First-principles data

Calculations on a (010)-oriented Cs₂SrZn₂S₄ surface [C2/m, No. 12] (slab thickness = 4.1 Å) with HISS yield a CBM depth below vacuum of 1.68 eV.
With DFT (LDA), we obtain for a (110)-oriented Tl₂Cu₂SnSe₄ surface [Fmm2, No. 42] (slab thickness = 4.0 Å) a CBM depth below vacuum of 4.44 eV.
Calculations on an isolated sheet of HfZr₂TiS₈ with r2SCAN+D3(BJ) yield a CBM depth below vacuum of 5.61 eV.
Calculations on a (101̄1)-oriented RaCa₂As₂ surface [P3̄m1, No. 164] (slab thickness = 11.2 Å) with vdW-DF-cx yield a CBM depth below vacuum of 2.17 eV.
With DFT-PBEsol, we obtain for the (010) surface of HgZnS2 [Pmn21] (8.0 Å film) a CBM depth below vacuum of 4.35 eV.
Calculations on a (110)-oriented Ga₄SiO₈ surface [C2/m, No. 12] (slab thickness = 8.5 Å) with DFT-r2SCAN yield a CBM depth below vacuum of 4.86 eV.
Calculations on an isolated sheet of MnTa₂F₁₂ with DFT-PBEsol yield a CBM depth below vacuum of 4.28 eV.
Calculations on a (100)-oriented Ca₂PdH₄ surface [I4/mmm, No. 139] (slab thickness = 3.5 Å) with DFT-PBEsol yield a CBM depth below vacuum of 3.22 eV.
Calculations on a (010)-oriented SnZrS₃ surface [Pnma, No. 62] (slab thickness = 5.5 Å) with DFT-PBEsol yield a CBM depth below vacuum of 4.33 eV.
Calculations on a (010)-oriented NaCNS surface [Pnma, No. 62] (slab thickness = 10.0 Å) with r2SCAN+D3(BJ) yield a CBM depth below vacuum of 1.26 eV.
Calculations on an isolated sheet of Hf₂Sn₃Se₁₀ [C2/m, No. 12] (2-layer slab) with HSE03 (remark: doubtful) yield a CBM depth below vacuum of 6.02 eV.
With DFT-HSE06, we obtain for a (010)-oriented AgBi₂S₃F surface [P2₁/m, No. 11] (slab thickness = 7.9 Å) a CBM depth below vacuum of 3.60 eV.
With DFT (LDA), we obtain for a (001)-oriented alpha-CsReO₄ surface (slab thickness = 14.7 Å) a CBM depth below vacuum of 3.50 eV.
With DFT-HSE06, we obtain for a (010)-oriented Mg₂CdSe₃ surface [Cc, No. 9] (slab thickness = 12.7 Å) a CBM depth below vacuum of 3.66 eV.
Calculations on an isolated sheet of Na₂PdCl₆ [R3̄, No. 148] (3-layer slab) with r2SCAN+D3(BJ) yield a CBM depth below vacuum of 6.22 eV.
Calculations on a sheet of In2ZrI6 [R-3] (2 layers) with HISS yield a CBM depth below vacuum of 3.93 eV.